Simulation summary

r2SCAN meta-GGA gives Ar segregant at the Al-terminated Mo(110)/α-Al2O3(0001) coincidence interface (area per solute 0.77 nm², supercell with 11:4 surface cells, rotation angle 7.1°, in-plane strains in Al2O3 of 2.4% and -3.9%) (remark: not checked against measurements; an idealized interface, with no sites tried inside the Al2O3; the cell's two interfaces act on each other across the thin layer; a lower, rearranged form isn't counted) a ΔE_seg for the most stable segregation site, bulk Mo substitutional reference (negative = attractive) of -4.23 eV.